{"compound": "SrPdNiZn", "space_group": "R3m, rhombohedral", "method": "MS2", "density of states N(E) averaged over approximately EF ± 0.2 eV [states/eV per atom]": 0.625, "average vF [10⁵ m/s]": 4.428}
{"compound": "HgZn₃S₄", "space_group": "R3m, rhombohedral", "method": "r2SCAN", "softest optical mode frequency at q = 0 (negative if unstable) [cm^-1]": 27.81}
{"compound": "chalcopyrite MgSiN₂", "system": "P = 10 GPa", "method": "r2SCAN", "volume change [%]": -4.742}
{"compound": "TaMoSi₂As₂", "space_group": "P4mm, tetragonal", "method": "PBEsol", "C33 [GPa]": 339.9, "C44 [GPa]": 114.7, "direction-averaged Drude plasma frequency [eV]": 3.421, "intraband plasma frequency ωp (E ∥ ab) [eV]": 3.437, "Drude plasma energy ħω_p along the c axis [eV]": 3.388, "orientationally averaged ρλ figure of merit [10⁻¹⁶ Ω m²]": 18.82}
{"compound": "Ca₂RuH₆", "space_group": "Fm3̄m, cubic", "method": "LDA", "remark": "doubtful", "hole conductivity effective mass (directional harmonic mean) [m_e]": 8.824}
{"compound": "NaMg₂InSe₄", "space_group": "I4̄2m, tetragonal", "method": "r2SCAN", "enthalpy of formation [eV per atom]": -1.22}
{"compound": "Cd₅Se₄Te", "space_group": "R3m, rhombohedral", "method": "HSE06", "softest optical mode frequency at q = 0 (negative if unstable) [cm^-1]": 23.67}
{"compound": "NbMoSi2", "space_group": "Imm2", "system": "on the lattice of NbMoAs2", "method": "r2SCAN+SOC", "calculated energy band gap [eV]": 0.00}
{"compound": "SrCuAgSnSSe₃", "space_group": "P1, triclinic", "method": "PBEsol", "remark": "without LO-TO splitting", "highest-frequency Γ mode without LO–TO splitting [cm^-1]": 332}
{"compound": "MgTaIr₂", "space_group": "Fm3̄m, cubic", "method": "r2SCAN", "softest optical mode frequency at q = 0 (negative if unstable) [cm^-1]": 103.3}
{"compound": "BaZnGa", "space_group": "C2/m, monoclinic", "method": "PBEsol", "remark": "doubtful", "mass per unit volume [g/cm³]": 6.187}
{"compound": "SrMg2InGe", "space_group": "I4mm", "method": "r2SCAN", "ρλ along the c-axis [10⁻¹⁶ Ω m²]": 59.16}
{"compound": "In2SnPb", "space_group": "I-4m2", "system": "+2% uniaxial strain along [010], other dimensions held", "method": "SOGGA", "remark": "doubtful", "average vF [10⁵ m/s]": 9.779}
{"compound": "Cu₃In₂GaTe₆", "space_group": "Cm, monoclinic", "method": "PBEsol", "enthalpy of formation [eV per atom]": -0.18}
{"compound": "GaAl₃P₃Sb", "space_group": "Cm, monoclinic", "system": "P = 4 GPa", "method": "LDA", "mean atomic volume [A^3/atom]": 20.8}
{"compound": "β-NaS", "space_group": "P6₃/mmc, hexagonal", "method": "PBEsol", "maximum phonon frequency at Γ (simulation cell) [cm^-1]": 441.3}